Computed values

Calculations on Hf₃ZrN₄ (space group Cmmm, no. 65) with DFT (LDA) yield a formation energy per atom of -2.21 eV per atom. Calculations on Ti₅MoN₆ (space group P-3m1, no. 164) with hybrid DFT (HSE06) yield a formation energy per atom of -1.54 eV per atom.